compound	symmetry	method	result
Sc2InS4	No. 227	r²SCAN	r2SCAN resistivity of a square wire of width 8 nm at 300 K, including any spin-orbit correction 180.6 μΩ cm; electron Drude lifetime τ_D at T = 300 K from r2SCAN, with spin–orbit correction if any 5.5 fs; Ziman resistivity ρ_e-ph at T = 77 K 21.48 μΩ cm; plasma frequency (r2SCAN, with any SOC correction) 2.54 eV; relative increase in electron-phonon resistivity with temperature at 300 K in r²SCAN (spin-orbit correction included, if any) 0.367 % per K; ratio of worst-direction to best-direction resistivity in r2SCAN, after any SOC correction 1.00
CaBi4O9	P2/c	a fit to the RPA's screening (on r2SCAN's bands)	screening wave vector 1.32 Å⁻¹